DFT results

vdW-DF-cx gives MgCd3HgSeTe4 in Cm an excess enthalpy over a mechanical mixture of Imm2 Cd₄HgSeTe₄ and Imm2 Mg₄HgSeTe₄ of 4.751 meV atom⁻¹.
r²SCAN+D3(BJ) predicts that Mg2Cd2HgSeTe4 in Cm (remark: doubtful: it includes the strain energy of another functional's geometry) has an excess enthalpy over a mechanical mixture of Imm2 Cd₄HgSeTe₄ and Imm2 Mg₄HgSeTe₄ of 1.708 meV atom⁻¹.